DFT results

Within r²SCAN+rVV10, a freestanding (100)-oriented Hf0.5Zr0.5O2 thin film 6 cation layers thick, cut from the ferroelectric orthorhombic Pca2_1 phase ([001] polar axis, Hf and Zr on alternating atomic planes, H2O adsorbed on both surfaces at 4 per 26 Å² each) (remark: not checked against measurements; some molecules are loosely bound and turn easily; sensitive to the arrangement of H; the k-mesh can miss a band edge) is found to have an ionisation energy (polarization's positive face) of 5.60 eV, an ionisation energy (polarization's negative face) of 5.86 eV, an electron affinity (polarization's positive face) of 1.08 eV, an electron affinity (polarization's negative face) of 1.35 eV and a calculated band gap (counting any surface states) of 4.51 eV. Within HSE06 on r²SCAN+rVV10 geometries, a free-standing (010) film of 2 cation layers cut from polar orthorhombic (Pca21) HfO2 (polar axis c, with 2 × (O replaced by 2 F) on each face per 26 Å² cell) (remark: not checked against measurements; the film left that phase as it relaxed, and what it became depends on the search; the k-mesh can miss a band edge) is found to have an ionisation energy (mean of both faces) of 8.63 eV, an electron affinity (mean of both faces) of 2.16 eV and a calculated band gap (counting any surface states) of 6.47 eV. a free-standing (-111) film of 5 cation layers cut from monoclinic (P21/c) ZrO2 (with 1 NH3 taken up on each face per 44 Å² cell) was studied in one-shot HSE06 on r²SCAN+rVV10 orbitals and geometries (remark: not checked against measurements; sensitive to the arrangement of H; the k-mesh can miss a band edge), where its ionisation energy (mean of both faces) equals 6.28 eV, its electron affinity (mean of both faces) equals 0.99 eV and its calculated band gap (counting any surface states) equals 5.29 eV.